Simulation summary

LAK with a full core hole on r2SCAN geometries predicts that an O atom (neighbours Ga at 1.93 Å (which has 5 O), In at 2.16 Å (6 O), In at 2.20 Å (6 O)) in amorphous InGaZnO4 (defect-free, quenched sample 4, 1 eV broadening, energy scale calibrated to ZnO's measured peak) (remark: not checked against measurements; a learned potential made the glass) has a σ_peak (O K-edge absorption, 1st of 3 peaks) of 1.17 Mb, a cross section at the 2nd of 3 maxima in the O K-edge NEXAFS of 0.65 Mb and a σ_abs at the 3rd of 3 O K-edge peaks of 0.63 Mb.